Q: What does r²SCAN shifted to the HSE06 gap give for Zn2CdMg2S5 (I-4m2, no. 119)?
A: The E_onset (direct absorption, α = 1/μm) is 3.41 eV, the calculated offset of the absorption onset above the band gap is 0.03 eV, the E_onset (direct absorption, α = 10/μm) is 4.54 eV, the optical absorption coefficient for vertical transitions at a wavelength of 589 nm is 0.00 per μm and the photovoltaic efficiency limit of a 0.5 μm film from direct optical transitions is 1.6 %.

Q: What does r²SCAN shifted to the HSE06 gap give for Li7P3S11 (P-1, no. 2)?
A: The E_onset (direct absorption, α = 1/μm) is 3.96 eV, the calculated offset of the absorption onset above the band gap is 0.25 eV, the E_onset (direct absorption, α = 10/μm) is 4.53 eV, the optical absorption coefficient for vertical transitions at a wavelength of 589 nm is 0.00 per μm and the photovoltaic efficiency limit of a 0.5 μm film from direct optical transitions is 0.1 %.

Task: estimate the r²SCAN+U shifted to the HSE06 gap result for BaUCl6 (R-3).
Answer: E_onset (direct absorption, α = 1/μm) 4.74 eV, calculated offset of the absorption onset above the band gap 1.45 eV, E_onset (direct absorption, α = 10/μm) 4.86 eV, optical absorption coefficient for vertical transitions at a wavelength of 589 nm 0.00 per μm and photovoltaic efficiency limit of a 0.5 μm film from direct optical transitions 0.2 %

Task: estimate the r²SCAN+U shifted to the HSE06 gap result for Tb2Co(SO4)2(TeO3)2 (P-1) (remark: 4f levels left out).
Answer: E_onset (direct absorption, α = 1/μm) 5.20 eV, calculated offset of the absorption onset above the band gap 0.46 eV, E_onset (direct absorption, α = 10/μm) 6.05 eV, optical absorption coefficient for vertical transitions at a wavelength of 589 nm 0.00 per μm and photovoltaic efficiency limit of a 0.5 μm film from direct optical transitions 0.0 %

Q: What does r²SCAN+rVV10 shifted to the HSE06 gap give for GaNaRb2I4 (P2/m, no. 10)?
A: The E_onset (direct absorption, α = 1/μm) is 3.90 eV, the calculated offset of the absorption onset above the band gap is 0.15 eV, the E_onset (direct absorption, α = 10/μm) is 4.24 eV, the optical absorption coefficient for vertical transitions at a wavelength of 589 nm is 0.00 per μm and the photovoltaic efficiency limit of a 0.5 μm film from direct optical transitions is 0.1 %.

Q: What does r²SCAN+rVV10 shifted to the HSE06 gap give for C8H16N2O8S2 (P-1, no. 2)?
A: The E_onset (direct absorption, α = 1/μm) is 5.62 eV, the calculated offset of the absorption onset above the band gap is 0.90 eV, the E_onset (direct absorption, α = 10/μm) is 6.60 eV, the optical absorption coefficient for vertical transitions at a wavelength of 589 nm is 0.00 per μm and the photovoltaic efficiency limit of a 0.5 μm film from direct optical transitions is 0.0 %.

Q: What does r²SCAN+rVV10 shifted to the HSE06 gap give for C10H17N3PbS2 (P-1)?
A: The E_onset (direct absorption, α = 1/μm) is 2.90 eV, the calculated offset of the absorption onset above the band gap is 0.01 eV, the E_onset (direct absorption, α = 10/μm) is 3.24 eV, the optical absorption coefficient for vertical transitions at a wavelength of 589 nm is 0.00 per μm and the photovoltaic efficiency limit of a 0.5 μm film from direct optical transitions is 5.7 %.

Task: estimate the r²SCAN shifted to the HSE06 gap result for NpRb2CsF8 (I-4m2, no. 119).
Answer: E_onset (direct absorption, α = 1/μm) 5.27 eV, calculated offset of the absorption onset above the band gap 1.89 eV, E_onset (direct absorption, α = 10/μm) 5.35 eV, optical absorption coefficient for vertical transitions at a wavelength of 589 nm 0.00 per μm and photovoltaic efficiency limit of a 0.5 μm film from direct optical transitions 0.1 %

Task: estimate the r²SCAN shifted to the HSE06 gap result for Cs2ThAs2O8 (I41/amd, no. 141).
Answer: E_onset (direct absorption, α = 1/μm) 5.96 eV, calculated offset of the absorption onset above the band gap 0.59 eV, E_onset (direct absorption, α = 10/μm) 6.96 eV, optical absorption coefficient for vertical transitions at a wavelength of 589 nm 0.00 per μm and photovoltaic efficiency limit of a 0.5 μm film from direct optical transitions 0.0 %

Task: estimate the r²SCAN shifted to the HSE06 gap+SOC result for CsPb(CO3)F (P-6m2).
Answer: E_onset (direct absorption, α = 1/μm) 4.01 eV, calculated offset of the absorption onset above the band gap 0.01 eV, E_onset (direct absorption, α = 10/μm) 4.32 eV, optical absorption coefficient for vertical transitions at a wavelength of 589 nm 0.00 per μm and photovoltaic efficiency limit of a 0.5 μm film from direct optical transitions 0.0 %

Task: estimate the r²SCAN+rVV10 shifted to the HSE06 gap result for C32H26CoF6N4O6 (P-1, no. 2).
Answer: E_onset (direct absorption, α = 1/μm) 3.41 eV, calculated offset of the absorption onset above the band gap 0.31 eV, E_onset (direct absorption, α = 10/μm) 4.92 eV, optical absorption coefficient for vertical transitions at a wavelength of 589 nm 0.00 per μm and photovoltaic efficiency limit of a 0.5 μm film from direct optical transitions 2.0 %

Q: What does r²SCAN shifted to the HSE06 gap give for Li3In(PO4)2 (C2/m)?
A: The E_onset (direct absorption, α = 1/μm) is 6.54 eV, the calculated offset of the absorption onset above the band gap is 0.96 eV, the E_onset (direct absorption, α = 10/μm) is 7.37 eV, the optical absorption coefficient for vertical transitions at a wavelength of 589 nm is 0.00 per μm and the photovoltaic efficiency limit of a 0.5 μm film from direct optical transitions is 0.0 %.

Q: What does r²SCAN+rVV10 shifted to the HSE06 gap give for HfGa2Cl6 (P-31m, no. 162)?
A: The E_onset (direct absorption, α = 1/μm) is 3.82 eV, the calculated offset of the absorption onset above the band gap is 0.04 eV, the E_onset (direct absorption, α = 10/μm) is 3.94 eV, the optical absorption coefficient for vertical transitions at a wavelength of 589 nm is 0.00 per μm and the photovoltaic efficiency limit of a 0.5 μm film from direct optical transitions is 0.2 %.

Task: estimate the r²SCAN+U shifted to the HSE06 gap result for FeZrSbO6 (P312).
Answer: E_onset (direct absorption, α = 1/μm) 3.79 eV, calculated offset of the absorption onset above the band gap 0.21 eV, E_onset (direct absorption, α = 10/μm) 4.34 eV, optical absorption coefficient for vertical transitions at a wavelength of 589 nm 0.00 per μm and photovoltaic efficiency limit of a 0.5 μm film from direct optical transitions 0.5 %

Q: What does r²SCAN shifted to the HSE06 gap give for SrSc2O4 (C2/c)?
A: The E_onset (direct absorption, α = 1/μm) is 5.94 eV, the calculated offset of the absorption onset above the band gap is 0.12 eV, the E_onset (direct absorption, α = 10/μm) is 6.21 eV, the optical absorption coefficient for vertical transitions at a wavelength of 589 nm is 0.00 per μm and the photovoltaic efficiency limit of a 0.5 μm film from direct optical transitions is 0.0 %.

Q: What does r²SCAN shifted to the HSE06 gap give for YOF (Pnma, no. 62)?
A: The E_onset (direct absorption, α = 1/μm) is 6.97 eV, the calculated offset of the absorption onset above the band gap is 0.32 eV, the E_onset (direct absorption, α = 10/μm) is 7.30 eV, the optical absorption coefficient for vertical transitions at a wavelength of 589 nm is 0.00 per μm and the photovoltaic efficiency limit of a 0.5 μm film from direct optical transitions is 0.0 %.